First-principles data

| formula | system | method | remark | result |
|---|---|---|---|---|
| pseudomorphic W film on Pt(110) | - | RPBE | the same calculation in r2SCAN+rVV10 missed its lab check on wetting; the program warned about an electronic state | formation energy per atom of monolayer 1 relative to the unstrained bulk metal (negative = wetting) 0.48 eV; energy per atom to add ML 2, referenced to strain-free bulk metal 0.54 eV; energy per atom to add ML 3, referenced to strain-free bulk metal 0.28 eV; energy per unit area to cover the bare substrate with one monolayer taken from the bulk metal 0.68 J/m²; cohesive energy per atom of the first monolayer on the substrate, including film–substrate bonding, vs. free atoms (positive = bound) 7.18 eV; first-monolayer subsurface energy relative to the surface overlayer, per atom (negative if burial is favoured) -1.19 eV |
| clean C54 TiSi₂(001) surface | C atom (bonded to 3 H and C; one of 4 alike) of intact adsorbed SiH2(NEt2)2, coverage 0.64 per nm² | RPBE ΔSCF on r2SCAN+rVV10 geometries | its lab check passed, but had no case like this; the thin slab distorts; the surface is metastable, as it has a lower form; partly dissociated, with a bond stretched by over 18% | binding energy of the C 1s photoemission line (zero at the Fermi level, calibrated using one measured line) 284.99 eV |
| gaseous FeI | name: iron monoiodide | ωB97X-D3(BJ) | a ground state's spin is unsure | d(Fe–I) 2.521 Å |
| bare (0001) face of ruthenium | reaction Hf(OtBu)4 → Hf(OtBu)3* + OtBu* (Hf(OtBu)4 = tetrakis(tert-butoxo)hafnium) at a full inhibitor layer of butanal (bound by butanal → C4H7O* + ½ H2; 3.8 per nm²), less one molecule per cell,, 1.57 nm² cell | rev-vdW-DF2//r2SCAN+rVV10 | not checked against measurements; an unconfirmed saddle; the inhibitors move aside, over an unknown barrier | ETS relative to the separated reactants 1.58 eV; transition-state energy relative to the adsorbed state 2.58 eV; ETS(inhibited) − ETS(uninhibited), each at its best site 3.24 eV |
| the gas-phase dissociative ionization e⁻ + RhCl(NH2) → RhCl + NH2⁺ + 2 e⁻ | - | r2SCAN-D4//ωB97X-D3(BJ) | not checked against measurements; a ground state's spin is unsure | thermochemical threshold Eth(0 K) 13.67 eV |
| amorphous InGaZnO4 of low density (5.53 g/cm³) | O atom (bonded to 1 In, 1 Ga and 1 Zn; 3.69 Å from the defect) at interstitial H (charge -1; as a hydroxyl; nearest metals Ga at 2.4 Å, Zn at 2.5 Å, Ga at 2.7 Å, In at 2.9 Å and Zn at 3.0 Å) | DFT (r2SCAN) | not checked against measurements; a learned potential made the glass; metals trap two of the electrons, and in HSE06 such forms are almost never as stable as charge +1; includes a lasting rearrangement of the glass; without the cell's charged background, about 0.2 eV higher per unit of positive charge; with the core hole its sign may differ | ΔEB(O 1s, initial state) with respect to the pristine-film O average -0.56 eV; defect-induced initial-state shift in the O 1s binding energy of the same atom -0.08 eV |
| dissociation of adsorbed RhI₂ into adsorbed RhI and I on Rh(111) | - | optB88-vdW//rev-vdW-DF2 | the same calculation in rev-vdW-DF2 missed its lab check; the saddle has no imaginary mode on a rigid slab | barrier height from the adsorbed reactant to the transition state 0.33 eV |
| nitrided SiO₂ film on the Si(001) substrate | Si atom (bonded to 1 O at 1.64 Å, 1 F at 1.66 Å and 2 Si at 2.33 Å; bonded to the added F; 1.3 Å into the Si from the interface) at a regular Si-Si bond with added F (charge +1; 1.2 Å into the Si from the interface) in a stack | PBEsol ΔSCF on HSE06 geometries | atoms' shifts narrowly missed their lab check; one small model of the interface; the frozen core made Si's shifts 12% too large in test molecules | Si 2p core-level shift relative to the same atom in the defect-free structure 1.42 eV; initial-state term of ΔEB(Si 2p) relative to the same atom in the defect-free model 1.05 eV; final-state term of ΔEB(Si 2p) relative to the same atom in the defect-free model 0.37 eV |
| the gas-phase ligand exchange Si(OCH3)4 + BH3 → SiH(OCH3)3 + BH2OCH3 | - | PBE0-D3(BJ)//ωB97X-D3(BJ) | not checked against measurements | enthalpy of reaction at 298 K -39.9 kJ/mol |
| SiH₄ on Cu(111) | - | detailed balance with unit sticking on r2SCAN+rVV10//rev-vdW-DF2 | the same calculation in rev-vdW-DF2 missed its lab check on binding energies | log10 k_des (s⁻¹) at 200 °C 8.6; log10 k_des (s⁻¹) at 300 °C 9.7; log10 k_des (s⁻¹) at 400 °C 10.5 |
| gaseous ZrHCl2⁻ | anion of: dichlorohydridozirconium | ωB97M-V//ωB97X-D3(BJ) | a ground state's spin is unsure | multiplicity of the electronic ground state 3 |
| adsorbate-free W (110) facet | C atom (in CO; bonded to O, and to 3 W of the surface) of reacted Mo(CO)6 (split into C5MoO5 (on W) and CO (on W)), coverage 0.88 per nm² | PBEsol ΔSCF on r2SCAN+rVV10 geometries | not checked against measurements; other products may be lower | C 1s core-level shift (work function of the adsorbate-free surface added) with respect to C bound to O and Mo in gaseous molybdenum hexacarbonyl -3.10 eV |
| process e⁻ + GaCl(NH₂)₂ → GaCl(NH₂) + NH₂⁻ (dissociative attachment, gas phase) | - | CCSD(T)//ωB97X-D3(BJ) | not checked against measurements | thermochemical threshold Eth(0 K) 3.12 eV |
| amorphous Ga-Zn-O with Ga:Zn = 1:1 | O atom (bonded to 2 Ga and 1 Zn; 3.18 Å from the defect) at an O vacancy (charge 0; the missing O was bonded to 2 Ga and 1 Zn; nearest metals Zn at 1.6 Å, Ga at 1.6 Å, Ga at 2.7 Å, Zn at 3.7 Å and Ga at 3.7 Å) | DFT (r2SCAN) | not checked against measurements; a learned potential made the glass; with the core hole its sign may differ | ΔEB(O 1s, initial state) with respect to the pristine-film O average 0.45 eV; defect-induced initial-state shift in the O 1s binding energy of the same atom 0.07 eV |
| hydroxylated wurtzite ZnO(0001), with 5.6 bridging OH per nm² | reaction O-H* + GaEt3 → O-GaEt2* + C2H6 (first ligand exchange), 1.08 nm² cell | transition-state theory on HSE06-D3(BJ)//r2SCAN+rVV10 | r2SCAN+rVV10 missed its lab check on barriers; the polar slab has an unscreened field | base-10 logarithm of the rate constant (s⁻¹) at 100 °C, with an intermediate as the initial state -0.2; base-10 logarithm of the rate constant (s⁻¹) at 200 °C, with an intermediate as the initial state 2.5; base-10 logarithm of the rate constant (s⁻¹) at 300 °C, with an intermediate as the initial state 4.3; base-10 logarithm of the rate constant (s⁻¹) at 400 °C, with an intermediate as the initial state 5.5 |
| (Mg, Zr)-codoped GaN in the rocksalt structure (12.5% and 12.5% of cation sites, respectively) | stress-free, one quasi-random Ga36Mg6Zr6N48 cell | DFT (LDA) | not checked against measurements | a-axis lattice constant 4.257 Å |